Calculated properties

Within ωB97X-D3(BJ), the Al(C2H5)2Cl + HCl → Al(C2H5)Cl2 + C2H6 TS (protolysis, gas phase) (reaction path with 2S+1 = 1) is found to have a Al-C distance (breaking bond) of 2.03 Å, a Al-C Mayer bond order (breaking bond) of 0.84, a H-Cl distance (breaking bond) of 1.41 Å, a H-Cl Mayer bond order (breaking bond) of 0.66, a Al-Cl distance (forming bond) of 2.46 Å and a Al-Cl Mayer bond order (forming bond) of 0.47.